According to LAK on r2SCAN geometries, an O atom (bonded to 1 In, 1 Ga and 1 Zn at 1.83 to 2.11 Å) in amorphous In-Ga-Zn-O (In:Ga:Zn = 4:2:3) (defect-free, quenched sample 6) (remark: such values missed their lab check; a learned potential made the glass; the sign means little, as η is near 1) has a ¹⁷O QCC (C_Q) of 4.14 MHz.

At the r²SCAN level, an O atom (neighbours Ga at 1.80 Å (which has 4 O), Zn at 1.86 Å (4 O), Zn at 1.94 Å (4 O); 2.52 Å from the defect) at an O vacancy (charge +2; the missing O was bonded to 1 In, 1 Ga and 1 Zn; nearest metals In at 1.7 Å, Zn at 2.1 Å, Zn at 3.0 Å, Ga at 3.1 Å and Ga at 3.4 Å) in non-crystalline InGaZnO4 (remark: such values missed their lab check; a learned potential made the glass; includes a lasting rearrangement of the glass) shows a ¹⁷O QCC (C_Q) of 4.81 MHz and a quadrupole asymmetry parameter η of 0.16.

According to LAK on r2SCAN geometries, an O atom (bonded to 3 Ga at 1.85 to 1.88 Å) in non-crystalline Ga2O3 (defect-free, quenched sample 2) (remark: such values missed their lab check; a learned potential made the glass) has a ¹⁷O QCC (C_Q) of 5.19 MHz.

According to LAK on r2SCAN geometries, an O atom (bonded to 3 In and 1 Zn at 1.96 to 2.25 Å) in amorphous In-Ga-Zn-O (In:Ga:Zn = 2:1:1) (defect-free, quenched sample 1) (remark: such values missed their lab check; a learned potential made the glass) has a ¹⁷O QCC (C_Q) of 2.40 MHz.